First-principles data

- PbSe₂Ta (space group P-6m2): SCAN ΔE_f -0.7 eV atom⁻¹
- rock-salt CsF (space group Fm-3m): r2SCAN+D3 ΔE_f -2.9 eV atom⁻¹; vs measured: formation enthalpy = -531.3 kJ/mol (298 K)
- Cs₅P₅Se₁₂ (space group P-4): HSE06+D3 ΔE_f -0.7 eV atom⁻¹
- β-F₃Y: PET-OMat (a learned potential that was trained on PBE), at its own relaxed structure and not DFT's ΔE_f -4.1 eV atom⁻¹; vs measured: formation enthalpy = -1720 kJ/mol (F3Y type)
- O₁₁Pr₂Te₄ (space group C2/c): r2SCAN, corrected for spin-orbit coupling ΔE_f -1.9 eV atom⁻¹
- layered perovskite La₂O₇Ti₂ (space group P2₁): r2SCAN+D4 ΔE_f -3.7 eV atom⁻¹
- Se₃Zr (space group P2₁/m): PBE ΔE_f -1.1 eV atom⁻¹
- LiOH (space group P4/nmm): vdW-DF-cx ΔE_f -1.6 eV atom⁻¹; vs measured: formation enthalpy = -484.9 kJ/mol, or -1.675 eV/atom (tetragonal, 298 K)
- cubic Laves phase Al₂Yb: BEEF-vdW, with its ensemble's spread ΔE_f -0.4 eV atom⁻¹
- L12-ordered Fe₃Pt: PBEsol ΔE_f 0.0 eV atom⁻¹
- CeRhIn5 (space group P4/mmm): BLYP ΔE_f -0.4 eV atom⁻¹
- MnPSe₃ (space group R-3): r2SCAN ΔE_f -0.5 eV atom⁻¹
- CV₂ (space group Pbcn): OFR2 ΔE_f -0.6 eV atom⁻¹; vs measured: CV2 (phase not stated): formation enthalpy = -35.4 kcal/mol (298 K)
- Ag₂GeIn₂Se₆ (space group Cc): PBE+D3 ΔE_f -0.3 eV atom⁻¹
- ilmenite NiTiO3 (space group R-3): HSE06+D3 (remark: D3 may have made this false) ΔE_f -2.5 eV atom⁻¹; vs measured: formation enthalpy = -2.4921 eV/atom (298 K)
- sanmartinite (O₄WZn): r2SCAN ΔE_f -2.1 eV atom⁻¹; vs measured: formation enthalpy = -1273.8 kJ/mol, or -2.2003 eV/atom (monoclinic, 298 K)